Computed values

single Ru adatom on a pseudomorphic Co monolayer on Ru(0001); RPBE (remark: the same calculation in r2SCAN+rVV10 missed its lab check on metal adatoms; the adatom is metastable, as it's lower once it enters or rearranges the surface; it's partly embedded in the top layer; functionals disagree on its spin; the added element's arrangement is assumed); energy change on adsorbing an isolated atom on the surface (negative if bound) -4.436 eV
single palladium adatom on one pseudomorphic layer of Pd on W(110); PBEsol (remark: the same calculation in r2SCAN+rVV10 missed its lab check on metal adatoms; the added element's arrangement is assumed); energy change on adsorbing an isolated atom on the surface (negative if bound) -3.394 eV
single Mo adatom on the Cu(111) surface whose outermost layer is one-quarter Sb; PBEsol (remark: the same calculation in r2SCAN+rVV10 missed its lab check on metal adatoms; functionals disagree on its spin; the added element's arrangement is assumed); energy change on adsorbing an isolated atom on the surface (negative if bound) -3.080 eV